When a Se vacancy with added H near the interface of amorphous HfO2 on monolayer WSe2 (1.6 Å into the monolayer WSe2 from interface 1) is calculated with TASK (remark: one site in one model; shallow levels aren't counted; the passivant doesn't stay bonded at the defect; its depth differs with its charge), the lowest-energy charge state when the Fermi level lies at the monolayer WSe2 valence-band edge is 1 e and the stable defect charge at E_C − E_F = 0 in 1L WSe2 is -1 e.